DFT results

Compound  Space group  System  Functional  Remark  Result  experimental value
YPdGe  F-43m, #216  -  GGA-PBE  -  formation enthalpy -0.77 eV atom⁻¹  -
GaBP$_2$  P3m1, #156  -  PET-MAD-S 1.6 (machine-learned potential)  -  atomic volume 15.7 A^3/atom  -
wurtzite InN  -  C incorporated on the N sublattice ($\mathrm{C_{N}}$), 25% C  r²SCAN  -  a-axis length 3.545 Å; c lattice constant 5.868 Å; doped-site bond distance d$_{avg}$, averaged over the 4 nearest neighbours 2.215 Å; atomic volume change ΔΩ/Ω$_0$ 2.056 %  -
In2GaAsSb2  Imm2  -  GGA-PBE  -  a-axis length 4.482 Å; b 13.49 Å; c lattice constant 6.331 Å; density ρ 5.358 g cm⁻³; average nearest-neighbor distance 2.658 Å; separation of the closest pair of atoms 2.602 Å  -
(110)-oriented diamond cubic Sn surface  -  9.2 Å film, hydrogen-capped  GGA-PBEsol  -  surface formation energy with respect to the bulk and H$_2$ molecules 0.473 J/m^2  -
(001)-oriented MnP-type PtSi surface  -  11.8 Å film  GGA-PBEsol  -  electronic density of states near the Fermi level (within about 0.2 eV) 0.279 states/eV per atom  -
(10-10)-oriented Cs$_3$NbAl$_2$C$_3$ surface  P-62m, #189  21.4 Å film  GGA-PBE  doubtful: the cells may differ in a second way, such as a distortion that only some of them made, so their differences needn't come from the stated change  average nearest-neighbor distance 2.513 Å; height difference between the highest and lowest nuclei in the film 29.19 Å; separation of the closest pair of atoms 1.850 Å  -
(100)-oriented ordered Mg$_{0.5}$Zn$_{0.5}$O surface  Cmmm, #65  15.7 Å film  r²SCAN  -  E$_{surf}$ 3.19 J/m^2  -
TiSi  Cmmm, #65  neutral interstitial N ($\mathrm{N_{i}}$), 32-atom cell  GGA-PBEsol  -  largest displacement of a host atom 0.396 Å  -
Co2AgCu2  C2/m  (001) surface, 4.3 Å film  GGA-PBEsol  -  average nearest-neighbor distance 2.434 Å; height difference between the highest and lowest nuclei in the film 3.148 Å; separation of the closest pair of atoms 2.407 Å  -
Bi$_3$SbS$_2$Se$_4$  Cm, #8  -  rev-vdW-DF2  -  formation enthalpy -0.39 eV atom⁻¹  -
(100)-oriented InGa$_2$As$_3$ surface  I-4m2, #119  4.2 Å film  GGA-PBE  -  E$_{surf}$ 0.41 J/m^2  -
ordered Cs$_{0.5}$K$_{1.5}$AgBi  Pm, #6  -  GGA-PBE  doubtful  static relative permittivity 14.9  -
(111)-oriented L12 NaPb$_3$ surface  -  14.0 Å film  revPBE+D3(BJ)  -  electronic density of states near the Fermi level (within about 0.2 eV) 0.391 states/eV per atom  -
HfNi$_4$As$_2$  -  (001) thin film, about 8 Å thick (on the ordered crystal's own axes)  GGA-PBEsol  -  electronic density of states near the Fermi level (within about 0.2 eV) 0.830 states/eV per atom  -
Al2TeSe  -  As substituting for Se in a sheet, 1 in 9  GGA-PBEsol  doubtful  EA 5.06 eV  -
Sn3Ge4C3  Cm  -  GGA-PBE  -  formation enthalpy 0.61 eV atom⁻¹  -
TaTiSi$_2$  -  (010) thin film, about 10 Å thick (on the ordered crystal's own axes), with V for the outermost Ta  DFT-LDA  -  theoretical E$_g$ 0.00 eV  -
ordered SnS$_{1.5}$Se$_{0.5}$  Pmc2$_1$, #26  Bi incorporated on the Se sublattice ($\mathrm{Bi_{Se}}$), 1 in 4  PBE+D3(BJ)  doubtful  net spin magnetic moment per cell 0.107 μB; highest spin magnetic moment among all atomic sites 0.026 μB  -
In$_3$P$_2$Sb  P3m1, #156  Si incorporated on the Sb sublattice ($\mathrm{Si_{Sb}}$), 1 in 4  r2SCANh  doubtful  net spin magnetic moment per cell 0.000 μB; highest spin magnetic moment among all atomic sites 0.000 μB  -
(010)-oriented IrPtSi$_2$ surface  P2$_1$/m, #11  7.1 Å film  GGA-PBEsol  -  theoretical E$_g$ 0.00 eV  -
LiNbO3-type LiTaO$_3$  -  -  PET-OMat-S (machine-learned potential)  -  B$_0$ 123 GPa  bulk modulus = 124.6 GPa (single crystal, 298 K, constant E, Reuss value from measured single-crystal elastic constants)
(010)-oriented ZrNb$_2$ surface  Fmmm, #69  9.9 Å film  GGA-PBE  doubtful  density of states at the Fermi energy 1.551 states/eV per atom  -
Al  -  (10-10) thin film, about 7 Å thick  PW91  -  work function φ 4.23 eV  -